DFT results

[EAM (force field)] tetragonal MgZr2Pt9 in #123: G_Hill = 16.60 GPa, E_Hill = 47.73 GPa, C11 = 145.7 GPa, C12 = 125.1 GPa, C13 = 163.2 GPa, C33 = 211.2 GPa
[MACE-MPA-0 (machine-learned potential)] rhombohedral BaScGa2O6 in #148: G_Hill = 29.80 GPa, E_Hill = 81.00 GPa, C11 = 184.3 GPa, C12 = 82.25 GPa, C13 = 46.78 GPa, C33 = 152.9 GPa
[PET-OMAD-S (machine-learned potential)] orthorhombic IrGa in #62: G_Hill = 63.05 GPa, E_Hill = 170.8 GPa, Voigt-Reuss-Hill Poisson ratio ν_VRH = 0.354, longitudinal wave velocity of the polycrystalline aggregate = 4.352 km/s, transverse sound velocity v_t of the polycrystalline aggregate = 2.069 km/s, Debye temperature Θ_D from the average sound velocity = 282.4 K
[MACE-MPA-0 (machine-learned potential)] CaLa2RhO6 in R-3: G_Hill = 37.90 GPa, E_Hill = 101.5 GPa, C11 = 184.4 GPa, C12 = 88.20 GPa, C13 = 65.26 GPa, C33 = 148.3 GPa
[SevenNet-0 (machine-learned potential)] Y2NiAl4Ge2 in I4/mmm: G_Hill = 19.40 GPa, E_Hill = 53.82 GPa, C11 = 116.6 GPa, C12 = 71.80 GPa, C13 = 57.61 GPa, C33 = 112.6 GPa
[PET-OMat-S (machine-learned potential)] In4B2N4AsP in Cm: G_Hill = 52.65 GPa, E_Hill = 136.8 GPa, Voigt-Reuss-Hill Poisson ratio ν_VRH = 0.299, longitudinal wave velocity of the polycrystalline aggregate = 5.546 km/s, transverse sound velocity v_t of the polycrystalline aggregate = 2.968 km/s, Debye temperature Θ_D from the average sound velocity = 401.2 K
[SevenNet-0 (machine-learned potential)] rhombohedral Sc3Ru4Sb in #166: G_Hill = 51.39 GPa, E_Hill = 139.7 GPa, C11 = 227.7 GPa, C12 = 130.8 GPa, C13 = 130.2 GPa, C33 = 252.1 GPa
[PET-MAD-S 1.6 (machine-learned potential)] orthorhombic HfRh6Au2 in #71: G_Hill = 85.62 GPa, E_Hill = 225.5 GPa, Voigt-Reuss-Hill Poisson ratio ν_VRH = 0.317, longitudinal wave velocity of the polycrystalline aggregate = 4.684 km/s, transverse sound velocity v_t of the polycrystalline aggregate = 2.426 km/s, Debye temperature Θ_D from the average sound velocity = 327.2 K
[PET-OMat-S (machine-learned potential)] tetragonal W2MnRu3 in #123 (remark: not the ground state): G_Hill = 97.96 GPa, E_Hill = 255.7 GPa, C11 = 373.7 GPa, C12 = 72.35 GPa, C13 = 198.8 GPa, C33 = 291.1 GPa
[MEAM (force field)] tetragonal MnCo3 in #123: G_Hill = 49.27 GPa, E_Hill = 135.8 GPa, C11 = 208.2 GPa, C12 = 173.4 GPa, C13 = 180.2 GPa, C33 = 195.8 GPa
[PET-MAD-S 1.6+D3(BJ) (machine-learned potential)] rhombohedral zinc telluride in #160: G_Hill = 24.08 GPa, E_Hill = 62.14 GPa, C11 = 84.45 GPa, C12 = 35.24 GPa, C13 = 27.36 GPa, C33 = 96.36 GPa; vs experiment: ZnTe (F-43m): shear modulus = 23 GPa (polycrystal, 298 K), Young's modulus = 61.1 GPa
[CHGNet 0.3.0 (machine-learned potential)] tetragonal nickel germanide in #123, constrained to the NiSi lattice: G_Hill = 39.45 GPa, E_Hill = 114.6 GPa, C11 = 487.8 GPa, C12 = 373.0 GPa, C13 = 358.6 GPa, C33 = 458.0 GPa
[rVV10] tetragonal Fe2CrCSn in #123 (remark: doubtful): G_Hill = 91.29 GPa, E_Hill = 233.9 GPa, C11 = 319.1 GPa, C12 = 86.43 GPa, C13 = 100.4 GPa, C33 = 404.1 GPa
[PET-OMat-S (machine-learned potential)] hexagonal Mo4SiC2P in #187: G_Hill = 101.5 GPa, E_Hill = 262.4 GPa, C11 = 294.6 GPa, C12 = 127.0 GPa, C13 = 179.1 GPa, C33 = 375.7 GPa
[SevenNet-l3i5 (machine-learned potential)] monoclinic TiAu6Ag in #12: G_Hill = 15.31 GPa, E_Hill = 44.23 GPa, Voigt-Reuss-Hill Poisson ratio ν_VRH = 0.444, longitudinal wave velocity of the polycrystalline aggregate = 3.123 km/s, transverse sound velocity v_t of the polycrystalline aggregate = 0.989 km/s, Debye temperature Θ_D from the average sound velocity = 128.6 K
[PET-OMat-S (machine-learned potential)] tetragonal LaYBi2 in #123: G_Hill = 23.69 GPa, E_Hill = 61.00 GPa, C11 = 78.77 GPa, C12 = 50.29 GPa, C13 = 14.20 GPa, C33 = 116.2 GPa